According to transition-state theory on ωB97M-V//r2SCAN+rVV10, the reaction OH* + BuSH → SBu* + H2O (BuSH = butanethiol) on hydroxylated m-HfO2(-111) (2.3 terminal OH/nm², 2.3 bridging OH/nm²) (1.31 nm² cell, gas at 10 Pa) (remark: r2SCAN+rVV10 missed its lab check on sticking probabilities; a lower path may exist; with estimated vibrations) has a common logarithm of the forward reaction rate coefficient (per second, from the adsorbed state) at 250 °C of 8.5.